DFT results

r²SCAN predicts that ScBa₃B₉O₁₈ (P6₃/m) has a net spin moment of 0.00 μB/atom.
r²SCAN gives L12 Ni₃Co a net spin moment of 1.04 μB/atom. Experimentally, Co0.25Ni0.75 (alloy, Fm-3m) has a saturation moment per atom of 0.89 μB.
r2SCAN+rVV10 gives Si₂CN₄ (Aea2) a net spin moment of 0.00 μB/atom.
r2SCAN+rVV10 predicts that calcium ferrite-type Al₂CaO₄ has a net spin moment of 0.00 μB/atom.